When the (10-10) surface of MnSe [P63/mmc] (9.8 Å film) is calculated with LDA (remark: not the ground state), the net magnetization is 1.92 μB/atom.
We ran r²SCAN+rVV10 on a free-standing 2D crystal of nickel thiophosphate [C2/m] (1-layer) (remark: not the ground state) and found that its net magnetization is 0.40 μB/atom.
We ran LDA on NiCoFe2 [P4/mmm] and found that its net magnetization is 1.97 μB/atom.
We ran r²SCAN on a free-standing 2D crystal of FeMnSSe [Pmm2] (1-layer) (remark: doubtful) and found that its net magnetization is 0.99 μB/atom.
We ran GGA-PBEsol on the Heusler Co2MnSi (110) surface [Fm-3m] (7.9 Å thick film) and found that its net magnetization is 1.09 μB/atom.
When CoPdNi [P3m1] is calculated with RPBE, the net magnetization is 0.94 μB/atom.
When the NiCo (001) surface [Fd-3m] (6.9 Å thick film) is calculated with r²SCAN (remark: doubtful), the net magnetization is 1.29 μB/atom.
We ran GGA-PBE on the (100) surface of LaCeO2Te [I4mm] (4.1 Å film) and found that its net magnetization is 0.20 μB/atom.
When GaNi3 (Pm-3m) is measured, the saturation moment per atom is 0.029 μB (doped with 0.1 at.% Fe; printed per Fe atom, magnetization). We ran GGA-PBE on GaNi3 [Pm-3m] and found that its net magnetization is 0.18 μB/atom.
When Rh2FeMn [Fm-3m] is calculated with GGA-PBE, the net magnetization is 2.16 μB/atom.
We ran r²SCAN+D3(BJ) on a free-standing 2D crystal of tolbachite (cupric chloride) [C2/m] (layer count 3) and found that its net magnetization is 0.33 μB/atom.
We ran r²SCAN on CuRbBr3 [Pbcn] (remark: not the ground state) and found that its net magnetization is 0.20 μB/atom.